First-principles data

Nb3N (space group Pnma, No. 62), B_{i} by r2SCAN => binding energy of one added B atom 1.38 eV, volume that one added B atom takes up 5.3 Å³, change of the cell's net moment with one B atom added 0.00 μB
Ti4Ni2P3 (space group Amm2), interstitial B by r2SCAN => binding energy of one added B atom -0.97 eV, volume that one added B atom takes up 10.4 Å³, change of the cell's net moment with one B atom added 0.00 μB
Hf8N5 (space group P-4m2), interstitial B by r2SCAN => binding energy of one added B atom 1.26 eV, volume that one added B atom takes up 5.4 Å³, change of the cell's net moment with one B atom added 0.00 μB
Pd16B3 (space group C2/c, No. 15), B_{i} by r2SCAN => binding energy of one added B atom 0.75 eV, volume that one added B atom takes up 7.9 Å³, change of the cell's net moment with one B atom added 0.00 μB
Ti2Ge3Si (space group Pmma, No. 51), B_{i} by r2SCAN => binding energy of one added B atom -2.06 eV, volume that one added B atom takes up 12.8 Å³, change of the cell's net moment with one B atom added 0.00 μB
HfZr2C2 (space group C2/c, No. 15), B_{i} by r2SCAN => binding energy of one added B atom 1.34 eV, volume that one added B atom takes up 3.8 Å³, change of the cell's net moment with one B atom added 0.00 μB
MnCo2 (space group P-3m1), interstitial B by r2SCAN => binding energy of one added B atom -0.86 eV, volume that one added B atom takes up 8.7 Å³, change of the cell's net moment with one B atom added -0.74 μB
Co24Pt5 (space group I-43m, No. 217), B_{i} by r2SCAN => binding energy of one added B atom 0.00 eV, volume that one added B atom takes up 5.3 Å³, change of the cell's net moment with one B atom added -1.24 μB
Cu7Ge (space group Fm-3m, No. 225), B_{i} by r2SCAN (remark: sensitive to the k-mesh) => binding energy of one added B atom -2.00 eV
Ba2Y2O5 (space group C2/m, No. 12), B_{i} by r2SCAN (remark: may include the filling of a band) => binding energy of one added B atom -3.02 eV
VPt8 (space group I4/mmm, No. 139), B_{i} by r2SCAN => binding energy of one added B atom -0.12 eV, volume that one added B atom takes up 11.4 Å³, change of the cell's net moment with one B atom added 0.80 μB
BaNi12B6 (space group R-3m, No. 166), B_{i} by r2SCAN => binding energy of one added B atom -0.65 eV, volume that one added B atom takes up 7.8 Å³, change of the cell's net moment with one B atom added 0.00 μB